Compound	Symmetry	System	Theory	Remark	Result
ReCr2O6	P42/mnm	(100) surface, 9.0 Å film	HISS	doubtful: the cells may be in different spin or electronic states, so their differences needn't come from the stated change	valence band maximum below the vacuum level 7.63 eV
CoAgCu5	R3m	(11-20) surface, 3.9 Å film	DFT-r2SCAN	-	specific surface energy 1.62 J m⁻²
SnHfGe₂O₈	Cmmm, No. 65	sulfur incorporated on the oxygen sublattice (SO) (next to 2 Ge and 1 Hf), 1 in every 32 substituted	DFT-PBEsol	-	theoretical widest band gap in the vicinity of the Fermi level 1.121 eV; theoretical energy of the lowest unoccupied state relative to the highest occupied state 1.121 eV
VMoWSe₆	Cm, No. 8	-	DFT (LDA)	doubtful: it includes the strain energy of another functional's geometry	E_form -0.63 eV per atom
GaIr₃Y₂	R3̄m, No. 166	neutral antisite gallium on the iridium sublattice (GaIr), 24-atom supercell	DFT-r2SCAN	doubtful: the average over energy may be far from the value at the Fermi level itself, and can even change the other way	electronic density of states near the Fermi level (within about 0.4 eV) 0.527 states/eV per atom
BaUTe4	C2/m	-	DFT (LDA)	-	electronic density of states near the Fermi level (within about 0.4 eV) 1.309 states/eV per atom; spin polarization near the Fermi level 86.51 %; largest atomic spin magnetic moment 2.029 Bohr magnetons
Sr₃AsP	P3m1, No. 156	-	DFT-PBEsol	-	hole effective mass (harmonic mean over directions) 0.313 m0; Sr₃P₂–Sr₃As₂ mixing energy (P3̄m1 endmembers as reference) 3.178 meV/atom
In₂NiPd(110) surface	Fm3̄m, No. 225	4.5 Å thick	DFT (LDA)	-	work function Φ 4.61 eV
Pt₂MoSi₃	Pmc2₁, No. 26	tin incorporated on the silicon sublattice (SnSi) (next to 1 Mo, 5 Pt and 2 Si), 1 in every 12 substituted	DFT-r2SCAN	-	energy of substitution 1.09 eV
KPbP	P63mc	(11-20) surface, 6.2 Å film	SevenNet-l3i5 (machine-learned potential)	-	specific surface energy 0.30 J m⁻²
SrRbCl₂Br(101) surface	P4/mbm, No. 127	7.0 Å thick	DFT-PBEsol	doubtful: the cells may differ in a second way, such as a distortion that only some of them made, so their differences needn't come from the stated change	valence band maximum below the vacuum level 5.93 eV
Pd₁₄VMg	P4/mmm, No. 123	neutral palladium vacancy (Vac_Pd) (site 2 of 5), vs. pure elements, 32 atoms/cell	SevenNet-0 (machine-learned potential)	-	energy of formation 0.94 eV
Y₂Mg₄Ca₃	-	(0001) surface slab, thickness t ≈ 10 Å (ordered-cell indices), Na substitution at the outermost Ca sites	SCAN+rVV10	-	work function Φ 2.79 eV
CrMo₄W₄(010) surface	Fmmm, No. 69	14.0 Å thick	SG4	-	electronic density of states near the Fermi level (within about 0.2 eV) 0.692 states/eV per atom
Sn2TeSe6	-	neutral Te-on-Sn antisite in a sheet, 27-atom cell	DFT-r2SCAN	-	E_vac − E_CBM 4.98 eV
Mg2SeTe	R3m	neutral Se interstitial, 52-atom cell	DFT-PBEsol	-	theoretical widest band gap in the vicinity of the Fermi level 1.773 eV; theoretical energy of the lowest unoccupied state relative to the highest occupied state 1.773 eV